Computed values

Calculations on the etch step (*O)2SiF2 + NH3(g) → (*O)SiF2(NH2) + *OH (NH3 breaking the Si-O back bond) on α-quartz SiO2(0001) with 9.7 geminal silanols per nm² (1.44 nm² cell) with r2SCAN+rVV10 yield a dipole change Δμ per cell along the outward surface normal (adsorbed-product state minus starting surface) of 0.13 e Å.